Computed values

Formula; Method; Remark; Energy difference ΔE with respect to the R3m phase [meV per atom]
B1 SiC; TPSS; doubtful: it includes the strain energy of another functional's geometry; 703.4